Calculated properties

* monoclinic Hf2Nb4C3 (C2/m, monoclinic): DFT (PBEsol) polycrystalline longitudinal sound velocity 5.899 km/s, transverse acoustic velocity vT in polycrystalline form 3.256 km/s, θD from elastic constants 443.7 K
* BiSBr (P21/m), neutral Li interstitial, 24-atom cell: r2SCAN+D3(BJ) displacement d_max of the most displaced host atom 0.538 Å
* trigonal Mg2Cd2S3Te (P3m1, trigonal), Se on the Te site, 1 of 4 replaced: BEEF-vdW substitutional energy -0.75 eV
* tetragonal Zr2RuGe2 (P4/mbm, tetragonal): PET-MAD-S 1.6 (machine-learned potential) bulk modulus 153 GPa
* orthorhombic ordered Ge0.0625Si0.9375 (Amm2, orthorhombic), neutral native Si interstitial, silicon-rich, 32 atoms/cell: DFT (PBEsol) formation energy 3.18 eV
* hexagonal Zr5Sn3N (P6_3/mcm, hexagonal): DFT (PBEsol) near-Fermi-level density of states (DOS, window half-width ≈ 0.4 eV) 0.536 states/eV per atom
* BaLaBi (I4/mmm), neutral La interstitial, 30-atom cell, from the pure elements: DFT (PBEsol) formation energy 1.57 eV
* LuLaO2 (R-3m), (11-20) surface, 6.7 Å film: r2SCAN meta-GGA surface energy σ 1.53 J m⁻²
* tetragonal CdZn4S3Se2 (I-4m2, tetragonal): Stillinger-Weber (force field) softest optical mode frequency at q = 0 (negative if unstable) 59.58 1/cm
* cubic Sr2AgBi (Fm-3m, cubic), neutral H interstitial, 32 atoms per supercell, pure elements as reference: DFT-LDA (remark: doubtful: it includes the strain energy of another functional's geometry) formation energy 0.09 eV
* pyrite-type GeN2 (Pa-3), (001) surface, 11.7 Å film: HSE06 hybrid DFT surface energy σ 1.83 J m⁻²
* orthorhombic Sc3RhCo2Ge3 (Amm2, orthorhombic): DFT (PBEsol) volume per atom 15.2 Å³/atom